Computed values

Task: estimate the PBEsol ΔSCF on r²SCAN geometries result for the Zn(Ga)-Sn(Ga) associate in wurtzite GaN [P63mc, hexagonal] (charge 0, atom: N with 2 Ga at 1.93 Å, 1 Sn at 2.02 Å and 1 Zn at 2.04 Å, 2.0 Å from the defect) (remark: such values missed their lab check).
Answer: N 1s core-level binding energy shift from the defect-free crystal -0.07 eV

Task: estimate the PBEsol ΔSCF on r²SCAN+rVV10 geometries result for an N atom (in H7NSi3; bonded to 3 Si) of reacted trisilylamine (split into H8NSi3 (on Hf and O) and H (on Hf)) on clean m-HfO2(001) (coverage = 0.95/nm2) (remark: not checked against measurements; the surface is metastable, as it has a lower form; other products may be lower).
Answer: N 1s binding energy shift relative to N bonded to 3 Si in gas-phase SiH3(NSi2H6) -0.81 eV

Task: estimate the PBEsol ΔSCF on r²SCAN+rVV10 geometries result for an N atom (in C4H12NO3Si; bonded to H, C and Si; accepting an H bond from O, donating an H bond to O) of the adsorbed product of the step O-SiH2(NHtBu)* + O3 → O-SiH(NHtBu)(OOOH)* (earlier: SiH2(NHtBu)2 binds at O-H and loses NHtBu as tBuNH2) on silanol-terminated SiO2 (α-cristobalite, (101) face) with 4.9 single ≡Si–OH sites per nm² (coverage = 0.61/nm2) (remark: not checked against measurements; the product may have lower forms).
Answer: core-level N 1s binding-energy shift (relative to N bonded to H, C and Si in gaseous SiH2(NHtBu)2) 0.62 eV

Q: What does r²SCAN ΔSCF on r²SCAN+rVV10 geometries give for an N atom (in C4H12NSi; bonded to 2 C and Si) of the adsorbed product of the step Ge-H* + SiH2(NEt2)2 → Ge-SiH2(NEt2)* + HNEt2 on hydrogen-passivated Ge(100)-2×1 surface with a single H on every dimer atom (coverage = 0.78/nm2) (remark: not checked against measurements; the product may have lower forms)?
A: The N 1s chemical shift of binding energy relative to N bonded to 2 C and Si in free-molecule SiH2(NEt2)2 is -0.71 eV, the initial-state part of the N 1s shift (relative to N bonded to 2 C and Si in gaseous SiH2(NEt2)2) is 0.77 eV and the final-state (screening) part of the N 1s shift (relative to N bonded to 2 C and Si in gaseous SiH2(NEt2)2) is -1.48 eV.

Q: What does r²SCAN ΔSCF on r²SCAN+rVV10 geometries give for an N atom (in C4H10N; bonded to 2 C, and to Ti of the surface) of the adsorbed product of the step Ta(NtBu)(NEt2)3 → Ta(NtBu)(NEt2)2* + NEt2* on bare TiN(100) (coverage 0.86 per nm²) (remark: not checked against measurements; the product may have lower forms; the hole is probably overscreened in this small cell)?
A: The core-level N 1s binding-energy shift (relative to N bonded to 2 C and Ta in gaseous Ta(NtBu)(NEt2)3, after adding the adsorbate-free surface's work function) is -2.24 eV and the final-state (screening) part of the N 1s shift (relative to N bonded to 2 C and Ta in gaseous Ta(NtBu)(NEt2)3, after adding the adsorbate-free surface's work function) is -1.83 eV.

Q: What does HSE06 ΔSCF on r²SCAN+rVV10 geometries give for an N atom (bonded to 2 C and Si, and to Cu of the surface) of intact adsorbed SiMe2(NMe2)2 on Cu2O(111) (clean surface) (coverage = 0.81/nm2) (remark: not checked against measurements; another termination may be more stable; the surface is metastable, as it has a lower form)?
A: The N 1s BE shift referenced to N attached to 2 C and one Si in BDMADMS vapor is 1.30 eV.

Task: estimate the PBEsol ΔSCF on r²SCAN+rVV10 geometries result for an N atom (bonded to 2 C and Si) of intact adsorbed SiH3(NiPr2) on hydroxylated monoclinic ZrO2 (-111) facet with 4.5 μ-OH groups per nm² (coverage = 0.75/nm2) (remark: not checked against measurements; a bond of the surface opens).
Answer: N 1s CLS (reference: N bonded to 2 C and Si in SiH3(NiPr2) gas) -1.68 eV

Q: What does PBEsol ΔSCF on r²SCAN+rVV10 geometries give for an N atom (bonded to 2 C, and to Al of the surface) of intact adsorbed pyridine on hydroxylated α-Al2O3(1-102) (4.1 terminal OH/nm², 4.1 bridging OH/nm²) (coverage = 0.82/nm2) (remark: not checked against measurements)?
A: The N 1s core-level shift vs. N bonded to 2 C in gas-phase pyridine is -0.01 eV.

Q: What does r²SCAN ΔSCF on r²SCAN+rVV10 geometries give for an N atom (bonded to 2 C and Si, and to Mg of the surface; one of 2 alike) of intact adsorbed SiH2(NEt2)2 on MgO(100) (clean surface) (coverage = 0.57/nm2) (remark: not checked against measurements)?
A: The N 1s chemical shift of binding energy relative to N bonded to 2 C and Si in free-molecule SiH2(NEt2)2 is -0.85 eV, the initial-state part of the N 1s shift (relative to N bonded to 2 C and Si in gaseous SiH2(NEt2)2) is 0.19 eV and the final-state (screening) part of the N 1s shift (relative to N bonded to 2 C and Si in gaseous SiH2(NEt2)2) is -1.04 eV.

Task: estimate the PBEsol ΔSCF on HSE06 geometries result for an N atom (bonded to 2 Al at 1.90 to 1.96 Å and 2 Ga at 1.92 to 1.95 Å; 2.3 Å from the defect's centre; 5.9 Å into the Al0.25Ga0.75N from the interface at the N face (000-1) of Al0.25Ga0.75N) at interstitial H (charge -1; 4.6 Å into the Al0.25Ga0.75N from the interface at the N face (000-1) of Al0.25Ga0.75N) in a stack of Al0.25Ga0.75N/Si3N4 heterostructure formed on the polar surfaces of Al0.25Ga0.75N (remark: atoms' shifts narrowly missed their lab check; one small model of the interface).
Answer: ΔE_B(N 1s) relative to the same atom in the defect-free system -0.51 eV, ΔE_B^initial(N 1s) vs. the same atom without the defect -0.49 eV and N 1s chemical shift due to final-state effects, relative to the same atom in the defect-free system -0.02 eV

Task: estimate the PBEsol ΔSCF on r²SCAN+rVV10 geometries result for an N atom (in Cl4H3N2Si2; bonded to 2 H and N; donating an H bond to N) of the adsorbed product of the step N-Si(SiCl3)Cl2* + N2H4 → N-Si(SiCl3)Cl(NHNH2)* + HCl (earlier: Si2Cl6 binds at N-H and loses Cl as HCl; SiCl3 = trichlorosilyl) on β-Si3N4(0001) surface with 6.0 NH2 and 6.0 NH groups per nm² (coverage = 0.67/nm2) (remark: not checked against measurements; the product may have lower forms).
Answer: N 1s core-level shift with respect to N bound to 2 H and another N in gaseous N2H4 -1.73 eV

Task: estimate the PBEsol ΔSCF on HSE06 geometries result for an N atom (bonded to 3 Ga at 1.84 to 1.85 Å; 0.0 Å from the defect's centre; 0.9 Å into the GaN from the interface at the N face (000-1) of GaN) at an N dangling bond (backed by three Ga) (charge -1; 0.9 Å into the GaN from the interface at the N face (000-1) of GaN) in a stack of GaN/Si3N4 heterostructure formed on the polar surfaces of GaN (remark: atoms' shifts narrowly missed their lab check; one small model of the interface).
Answer: N 1s binding energy shift referenced to the average in the interior of defect-free GaN -1.50 eV, initial-state N 1s CLS vs. the mean line of the defect-free GaN interior -1.59 eV and screening part of ΔBE(N 1s) vs. avg. BE inside defect-free GaN 0.09 eV

Q: What does PBEsol ΔSCF on r²SCAN geometries give for the H(i)-N(O) associate in HfSiO4 [I41/amd, tetragonal] (charge +2, atom: N with 1 H at 1.03 Å, 1 O at 1.51 Å, 1 Si at 1.83 Å and 1 Hf at 2.20 Å, part of the defect) (remark: such values missed their lab check; less sure, as charge may have moved towards the hole)?
A: The N 1s binding energy minus that of nitrogen substituting for oxygen in charge state -1 is 6.26 eV.

Task: estimate the r²SCAN ΔSCF on r²SCAN+rVV10 geometries result for an N atom (in C2H6N; bonded to 2 C, and to 2 Ir of the surface) of the adsorbed product of the step Ti(NMe2)3* → Ti(NMe2)2* + NMe2* (earlier: Ti(NMe2)4 dissociates at its bond to NMe2) on bare Ir(111) (coverage 0.98 per nm²) (remark: not checked against measurements; the product may have lower forms).
Answer: N 1s BE shift vs. N bonded to 2 C and Ti in Ti(NMe2)4(g) (adsorbate-free surface WF added) 1.41 eV, initial-state part of the N 1s shift (relative to N bonded to 2 C and Ti in gaseous Ti(NMe2)4, after adding the adsorbate-free surface's work function) 4.11 eV and final-state (screening) part of the N 1s shift (relative to N bonded to 2 C and Ti in gaseous Ti(NMe2)4, after adding the adsorbate-free surface's work function) -2.70 eV